amorphous In–Ga mixed oxide, In:Ga = 3:1 in at.% was studied in r2SCAN meta-GGA (remark: a learned potential made the glass), where its mean d_In-O (bond length) equals 2.187 Å, its mean d_Ga-O (bond length) equals 1.908 Å, its mean CN(In) equals 5.61, its mean CN(Ga) equals 4.49 and its mean CN(O) equals 3.55.
Within r2SCAN meta-GGA, amorphous InGaZnO with metal composition In:Ga:Zn = 1:3:2 in atomic ratio (remark: a learned potential made the glass) is found to have a mean d_In-O (bond length) of 2.171 Å, a mean d_Ga-O (bond length) of 1.879 Å, a mean d_Zn-O (bond length) of 2.010 Å, a mean CN(In) of 5.41, a mean CN(Ga) of 4.24 and a mean CN(Zn) of 4.19.
solid In(CH2tBu)2(acac) (CH2tBu has SMILES CC(C)(C)[CH2-]) (molecular crystal, space group P-1, 2 formula units per primitive cell) was studied in rev-vdW-DF2, where its mean bond length ⟨d(In–O)⟩ equals 2.245 Å, its mean bond length ⟨d(In–C)⟩ equals 2.193 Å, its closest approach of carbon and hydrogen atoms in different molecules equals 2.76 Å, its shortest H···H contact between neighboring molecules equals 2.22 Å, its shortest O···O contact between neighboring molecules equals 2.95 Å and its closest approach of indium and oxygen atoms in different molecules equals 2.74 Å.
amorphous In–Sb mixed oxide, In:Sb = 5:1 in at.% was studied in r2SCAN meta-GGA (remark: a learned potential made the glass; not checked against measurements), where its mean d_In-O (bond length) equals 2.189 Å, its mean d_Sb-O (bond length) equals 1.996 Å, its mean CN(In) equals 5.57, its mean CN(Sb) equals 5.92 and its mean CN(O) equals 3.38.
solid In2(C2H6NO)2(Me)4 (C2H6NO has SMILES CN(C)[O-]) (molecular crystal, space group P21/c, 2 formula units per primitive cell, hypothetical packing copied from the Ga analogue) was studied in rev-vdW-DF2 (remark: the real compound may be bridged, and far less volatile), where its mean bond length ⟨d(In–O)⟩ equals 2.146 Å, its mean bond length ⟨d(In–C)⟩ equals 2.173 Å, its mean bond length ⟨d(In–N)⟩ equals 2.324 Å, its closest approach of oxygen and hydrogen atoms in different molecules equals 2.44 Å, its shortest H···H contact between neighboring molecules equals 2.24 Å and its closest approach of carbon and hydrogen atoms in different molecules equals 2.96 Å.
amorphous In-Sn oxide (In:Sn = 1:1) was studied in r2SCAN meta-GGA (remark: a learned potential made the glass; not checked against measurements), where its mean d_In-O (bond length) equals 2.194 Å, its mean d_Sn-O (bond length) equals 2.082 Å, its mean CN(In) equals 5.65, its mean CN(Sn) equals 5.80 and its mean CN(O) equals 3.27.
solid In(hfac)(Me)2 (ordered representation of a disordered molecular crystal, in space group I41/a, primitive cell containing 8 formula units) was studied in rev-vdW-DF2 (remark: the volume may be wrong, to judge by measurements), where its mean bond length ⟨d(In–O)⟩ equals 2.333 Å, its mean bond length ⟨d(In–C)⟩ equals 2.137 Å, its shortest F···F contact between neighboring molecules equals 2.72 Å, its closest approach of fluorine and hydrogen atoms in different molecules equals 2.49 Å, its closest approach of fluorine and carbon atoms in different molecules equals 3.20 Å and its closest approach of indium and oxygen atoms in different molecules equals 2.77 Å.
Within r2SCAN meta-GGA, amorphous InSnZnO with metal composition In:Sn:Zn = 3:1:2 in atomic ratio (remark: a learned potential made the glass; not checked against measurements) is found to have a mean d_In-O (bond length) of 2.190 Å, a mean d_Sn-O (bond length) of 2.082 Å, a mean d_Zn-O (bond length) of 2.032 Å, a mean CN(In) of 5.63, a mean CN(Sn) of 5.82 and a mean CN(Zn) of 4.35.
solid In(C4H10NO)(Me)2 (C4H10NO has SMILES CNCCC[O-]) (molecular crystal, space group P21, 2 formula units per primitive cell, hypothetical packing copied from the Ga analogue) was studied in rev-vdW-DF2 (remark: the real compound may be bridged, and far less volatile), where its mean bond length ⟨d(In–O)⟩ equals 2.124 Å, its mean bond length ⟨d(In–C)⟩ equals 2.180 Å, its mean bond length ⟨d(In–N)⟩ equals 2.292 Å, its closest approach of oxygen and hydrogen atoms in different molecules equals 1.72 Å, its closest approach of oxygen and nitrogen atoms in different molecules equals 2.77 Å and its closest approach of carbon and hydrogen atoms in different molecules equals 2.58 Å.
Within rev-vdW-DF2, solid In2(OtBu)6 (molecular crystal, space group P-1, 1 formula unit per primitive cell, an ordered model of a disordered crystal) is found to have a mean bond length ⟨d(In–O)⟩ of 2.087 Å, a shortest H···H contact between neighboring molecules of 2.26 Å, a closest approach of carbon and hydrogen atoms in different molecules of 2.87 Å and a shortest C···C contact between neighboring molecules of 3.70 Å.